First-principles data

fluorite CaF2, aluminum–vacancy pair moving on the calcium sublattice, path: the lowest for long-range travel, charge -1 by DFT (r2SCAN) (remark: a rival form or path lies close; not checked against measurements) -> diffusion barrier at -1.5% volume change under isotropic (hydrostatic) strain 1.606 eV, diffusion barrier at +1.5% volume change under isotropic (hydrostatic) strain 1.508 eV, activation energy for migration in the most favorable orientation, (001) biaxial strain of -2% 1.436 eV, activation energy for migration in the most favorable orientation, (001) biaxial strain of +2% 1.347 eV, migration energy at -1% strain under uniaxial stress along [110], most favorable orientation 1.463 eV, migration energy at +1% strain under uniaxial stress along [110], most favorable orientation 1.495 eV